Calculated properties

NiAu8 (I4/mmm, #139), -2% [100] uniaxial strain
functional: PET-OMat-S (machine-learned potential)
strain-induced change in total energy: 0.612 meV/atom
stress along the uniaxial loading direction (positive for tension): -0.619 GPa

PtPd2Au (P4/mmm, #123), (001) plane strained biaxially by +3%, remaining dimensions unchanged
functional: EAM (force field)
strain-induced change in total energy: 33.29 meV/atom
average in-plane stress (tensile positive): 10.40 GPa

HfTaV2C4 (C2/m, #12), +3% [100] uniaxial strain
functional: PBEsol
strain-induced change in total energy: 13.04 meV/atom
stress along the uniaxial loading direction (positive for tension): 14.00 GPa

WMoO6, sheet, +0.8% biaxial strain in its plane
functional: PET-OMat-S (machine-learned potential)
strain-induced change in total energy: 1.674 meV/atom
mean in-plane 2D stress (positive = tensile): 1.822 N/m

Mg4SiGeO8 (F-43m, #216), +1.5% biaxial strain parallel to (001)
functional: rigid-ion Morse (force field)
strain-induced change in total energy: 3.761 meV/atom
average in-plane stress (tensile positive): 3.882 GPa

HfTaTi2O8 (C2/m, #12), (001) plane strained biaxially by +4.5%, remaining dimensions unchanged
functional: CHGNet 0.3.0 (machine-learned potential)
strain-induced change in total energy: 63.20 meV/atom
average in-plane stress (tensile positive): 18.22 GPa

Pb2ZrSnO6 (Pmm2, #25), +2% biaxial strain parallel to (001)
functional: WC
strain-induced change in total energy: 9.337 meV/atom
average in-plane stress (tensile positive): 5.083 GPa

CuSn2As3 (Cc, #9), strained +3% in shear between [100] and [010]
functional: PBEsol
strain-induced change in total energy: 2.159 meV/atom
tangential stress: 0.913 GPa

Sn3SeTe2 (C2/c, #15), -0.8% biaxial strain parallel to (001)
functional: PBEsol
strain-induced change in total energy: 0.843 meV/atom
average in-plane stress (tensile positive): -0.555 GPa

Ni5Cu (P-6m2, #187), +0.75% biaxial strain parallel to (0001)
functional: MEAM (force field)
strain-induced change in total energy: 1.511 meV/atom
average in-plane stress (tensile positive): 2.855 GPa

BaRh2Sn (P63/mmc, #194), -3% biaxial strain parallel to (10-10)
functional: PET-MAD-S 1.6 (machine-learned potential)
strain-induced change in total energy: 12.44 meV/atom
average in-plane stress (tensile positive): -2.833 GPa

Na2BePbP2 (P3m1), -3% biaxial strain in the (0001) plane
functional: PBEsol
strain-induced change in total energy: 17.70 meV/atom
average in-plane stress (tensile positive): -4.394 GPa

In7P5As2 (I-4m2, #119), +1.5% biaxial strain parallel to (100)
functional: r²SCAN
strain-induced change in total energy: 4.690 meV/atom
average in-plane stress (tensile positive): 1.890 GPa

Pb5Ge2Sn3 (Imm2, #44), -1% biaxial strain parallel to (010)
functional: PET-MAD-S 1.6 (machine-learned potential)
strain-induced change in total energy: 1.481 meV/atom
average in-plane stress (tensile positive): -0.676 GPa

NbP2 (C2/m, #12), +1% biaxial strain parallel to (001)
functional: N12
strain-induced change in total energy: 2.950 meV/atom
average in-plane stress (tensile positive): 3.423 GPa

SO3 (P21/c), +2% uniaxial strain along [001], other dimensions held
functional: SevenNet-0+D3(BJ) (machine-learned potential)
strain-induced change in total energy: 0.365 meV/atom
stress along the uniaxial loading direction (positive for tension): 0.473 GPa